First-principles data

At the r2SCAN+rVV10 level, a (11-20)-oriented RhMg2Si surface (space group P63/mmc, #194) (10.4 Å thick film) shows a density of states within about 0.2 eV of the Fermi level of 0.374 states/eV per atom.
At the DFT-LDA level, a (100)-oriented SnMgNa2Se4 surface (space group I-4, #82) (10.3 Å thick film) shows a calculated band gap of 1.60 eV.
According to HSE06 hybrid DFT, Zn substituting for B (next to 4 N) in B5N3P2 (space group Imm2) (1 in 35) has a calculated widest gap near the Fermi level of 0.771 eV and a calculated gap between filled and empty levels of 0.000 eV.
According to HSE06 hybrid DFT, an isolated sheet of ordered In0.75Ga0.25Te0.125Se0.875 has a calculated widest gap near the Fermi level of 2.255 eV and a calculated gap between filled and empty levels of 2.255 eV.
At the HSE06 hybrid DFT level, a (110)-oriented AuPd5Mg4 surface (space group P4/mmm, #123) (9.1 Å thick film) shows a calculated band gap of 0.00 eV.
At the r2SCAN+rVV10 level, the Pb_In defect in InTi2Hf (space group P4/mmm, #123) (1 of 8 replaced) shows a substitution energy of 0.35 eV.
At the DFT-LDA level, a neutral Na vacancy in Na2H4AlO4Cl (space group P4/nmm) (48-atom cell) shows a calculated widest gap near the Fermi level of 4.348 eV and a calculated gap between filled and empty levels of 0.000 eV.
At the DFT-LDA level, Au5Ba2Ge3 (space group P-4m2, #115) shows a density of states within about 0.4 eV of the Fermi level of 0.344 states/eV per atom.
At the r2SCAN meta-GGA level, the (001) surface of HfTa4C5 (space group I4/m) (6.7 Å film) (remark: doubtful) shows a density of states within about 0.2 eV of the Fermi level of 0.277 states/eV per atom.
According to HSE06 hybrid DFT, F substituting for N (next to 3 Mo and 3 V) in TiVMo2N4 (space group P-6m2) (1 in 16) (remark: doubtful: it includes the strain energy of another functional's geometry) has a substitution energy of 0.31 eV.
At the r2SCAN+rVV10 level, the neutral V_Au defect in AuFr4Br3 (space group Cmmm, #65) (supercell size: 32 atoms) shows a net spin moment of the cell of 1 μB and a largest spin moment on one atom of 0.023 μB.
According to GGA-PBEsol, the neutral O_i defect in ordered In0.6Ga0.4Sb (space group Cm, #8) (vs. pure elements, 30 atoms/cell) has a formation energy of -1.46 eV.